compound; space group; case; functional; remark; result
β-PbF₂ (111) surface; -; ligand transfer F* + SiCl2(CH3)2 → Cl* + SiFCl(CH3)2, which hands Cl to a top Pb atom (originally bonded to 7 F), 1.35 nm² cell; r2SCAN+rVV10; not checked against measurements; pre-reaction adsorption energy, negative for a bound state -0.71 eV
H transfer to the surface (Ta(CH₃)₃Cl₂* → Ta(CH₂)(CH₃)₂Cl₂* + H*) on the Si-terminated TaSi₂(101̄2) slab with a preadsorbed I layer of 6.5 atoms nm⁻²; -; 1.53 nm² cell; r2SCAN+rVV10//rev-vdW-DF2; "the same calculation in rev-vdW-DF2 missed its lab check on clean surfaces' barriers; the surface itself rearranges; an adsorbed state may be short-lived; the layer rearranges into a higher form than its reference, and a lower one may exist; the search may have missed a lower arrangement of the layer"; forward activation barrier from the adsorbed reactant 2.41 eV
N(CH₃)₂* → CH₃NCH₂* + H* step on a RhSi(011) surface (MnP type, b < a < c) terminated by Si and precovered with 12.6 Si atoms per nm²; -; 1.58 nm² cell; optB88-vdW//rev-vdW-DF2; "the same calculation in rev-vdW-DF2 missed its lab check on clean surfaces' barriers; the surface itself rearranges; the search may have missed a lower arrangement of the layer; the barrier may be too low, as DFT didn't follow the whole path"; "forward activation barrier from the adsorbed reactant 0.94 eV; transition-state energy relative to the separately adsorbed products 1.23 eV; coverage-induced shift of the transition-state energy from its clean-surface value, both relative to the gas phase 0.26 eV"
interfacial C at coincident Rh(111)/TiN(001); -; one solute atom per 1.00 nm², matched at 16:11 surface cells, rotated by 4.3°, TiN strained by 2.4% and -0.8%; GGA-PBEsol; "not checked against measurements; an idealized interface, with no sites tried inside the TiN"; E_seg,min (from a bulk Rh interstitial site, negative if bound) -0.83 eV
aqueous reaction of the HF₂⁻ ion with TaO(OH)₂-NHTaO(OH)₂ (a model cluster for the oxidised surface of tantalum nitride) that breaks the Ta–N bond; -; 3 further explicit waters, etchant at 1 mol/L, a path on which the metal first binds the new group; PBE0-D3(BJ)/SMD//B3LYP-D4; "this method missed its lab check; the change with temperature is unreliable; the metal has fewer neighbors than in many solids, so may react far more easily than its film; the metal may hold too few waters; ωB97M-V's barriers on metals are below measured ones; forms with a further bridge, which can be much lower, were left out"; log10 of the reaction rate per bond in 1/s from the Eyring equation at 80 °C with 1 M etchant 6.5
amorphous GeS2; -; one Ne atom, at one cell's bottleneck, centred 2.69 Å from the nearest atom of the undisturbed glass, closest contact Ne to S 2.78 Å; r2SCAN+rVV10; "not checked against measurements; a learned potential made the glass; the top is approximate, as no saddle converged"; "E_a for permeation (highest transition state on the easiest route through the glass vs. the free gas) 0.13 eV; percolation barrier for diffusion through the glass, measured from the deepest site 0.26 eV; permeation-barrier zero-point correction ΔE_ZPE 0.02 eV"
a 5-layer stack of InSe in AbbA CaaC AbbA BccB CaaC stacking; -; sites lettered from the bottom, anions in capitals; LDA; not checked against measurements; "valence band edge referenced to the upper vacuum level -5.509 eV; E_CBM − E_vac (top side) -4.912 eV"
chemisorbed I atom on cyclopentadienyl-modified Ru(0001) (1.9 ligands/nm²); -; 1.59 nm² cell; rev-vdW-DF2; "this method missed its lab check on clean surfaces; the clean surface's cell may differ in width"; coverage-induced change in adsorption energy from the clean surface (positive if weaker) 0.16 eV
amorphous Si₃N₄ with surface densities of 4.3 F per nm² and 4.3 NH per nm²; -; "surface N atom (bonded to H and 2 Si, and to Hf of the adsorbate; 0.7 Å below the adsorbate-free surface's top heavy atom) beside intact adsorbed Hf(NMe2)4, coverage 0.86 per nm²"; r2SCAN on r2SCAN+rVV10 geometries; "one small patch, and a learned potential made the glass; the surface is metastable, as it has a lower form"; "ground-state Bader charge of N -1.96 e; QTAIM charge of N in the presence of the core hole, including the hole's charge -1.59 e"
splitting of surface-bound SiH₂Cl₂ into adsorbed SiH₂Cl and one chlorine adatom on the silicon-terminated (112) face of tetragonal WSi₂ precovered with 6.4 bromine atoms per square nanometer; -; 1.24 nm² cell; harmonic transition-state theory on optB88-vdW//rev-vdW-DF2; "the same calculation in rev-vdW-DF2 missed its lab check on clean surfaces' barriers; the surface itself rearranges; the layer rearranges into a higher form than its reference, and a lower one may exist; the layer has a lower arrangement that the search missed"; base-10 logarithm of the per-site reverse rate constant in s⁻¹ at 300 °C and unit coverages -5.5
hydroxylated α-cristobalite SiO₂(101) (single silanols, 4.9 OH/nm²); -; "reaction O-InMe2* + glycol → O-InMe(OCH2CH2OH)* + CH4 (co-reactant's ligand exchange; following O-H* + InMe3 → O-InMe2* + CH4; the grafted In is bonded to one O and one OH of the surface), 1.63 nm² cell"; r2SCAN+rVV10; -; "energy of the slab's highest occupied state with respect to vacuum after reaction and desorption of any gaseous byproduct -6.47 eV; slab ε_LUMO referenced to the vacuum level (after the step, any evolved gas removed) -1.69 eV; Δμ_⊥ per cell after the step vs. the surface before it (positive outward, any gas product removed) 0.29 e Å"
4H-SiC; P63mc; Ga on Si's site next to S on C's site, 4H polytype, charge 0, spin 1/2, on the hexagonal site of C and the hexagonal site of Si, about C1 symmetry, nucleus: C with 4 Si at 1.88 to 1.89 Å, 3.56 Å from the atom with the most spin; r2SCAN on HSE06 geometries; "may not be the lowest state of this charge; the cell is far too small for this state; sensitive to the k-mesh"; N↑ − N↓ in the atom's Voronoi cell 0.007 electrons